DFT results

compound; case; theory; remark; thermochemical threshold energy at 0 K [eV]
the gas-phase dissociative electron attachment e⁻ + AlCl(NHtBu) → AlCl + NHtBu⁻; -; B2GP-PLYP-D3(BJ)//ωB97X-D3(BJ); not checked against measurements; 1.56
gas-phase DEA pathway of CF₃CH₂CF₃ with CF₃CH₂⁻ as the ionic fragment and CF₃ as the neutral fragment; parent molecule: 1,1,1,3,3,3-hexafluoropropane; CCSD(T)//ωB97X-D3(BJ); not checked against measurements; 2.80
gas-phase dissociative electron attachment e⁻ + Pd(acac)2 → Pd(acac)⁻ + acac; acac: acetylacetonato; ωB97M-V//ωB97X-D3(BJ); not checked against measurements; 2.49
the gas-phase dissociative ionization e⁻ + GeH3(OtBu) → GeH2(OtBu) + H⁺ + 2 e⁻; -; ωB97M-V//ωB97X-D3(BJ); not checked against measurements; 16.91
NO⁺ + Cl + 2e⁻ channel in electron ionization of gaseous ClNO; -; CCSD(T)//ωB97X-D3(BJ); not checked against measurements; 10.74
dissociative ionization of gaseous BCl(NH₃) into B(NH₃) + Cl⁺ + 2 e⁻ by electron impact; -; PBE0-D3(BJ)//ωB97X-D3(BJ); not checked against measurements; 17.86
gas-phase ion-pair formation e⁻ + Pd(allyl)H → Pd(allyl)⁺ + H⁻ + e⁻; -; r2SCAN-D4//ωB97X-D3(BJ); not checked against measurements; 8.54
polar dissociation of an isolated HfCl₃Br molecule to HfCl₃⁺ and Br⁻ by electron impact; -; r2SCAN-D4//ωB97X-D3(BJ); not checked against measurements; 9.02
PtF₅⁺ + F + 2e⁻ channel in electron ionization of gaseous PtF₆; -; r2SCAN-D4//ωB97X-D3(BJ); not checked against measurements; 15.23
gas-phase dissociative ionization e⁻ + V(O)Me → VMe⁺ + O + 2 e⁻; -; ωB97M-V//ωB97X-D3(BJ); "not checked against measurements; unsure, as CCSD(T) disagrees; a structure keeps a stray imaginary mode"; 12.91
the gas-phase dissociative ionization e⁻ + ScH2(NH2) → ScH(NH2)⁺ (rearranged) + H + 2 e⁻; -; CCSD(T)//ωB97X-D3(BJ); "not checked against measurements; a ground state's spin is unsure"; 9.74
gas-phase dissociative electron attachment e⁻ + SnCl4(NCMe) → SnCl4⁻ + MeCN; NCMe: acetonitrile; r2SCAN-D4//ωB97X-D3(BJ); not checked against measurements; -2.28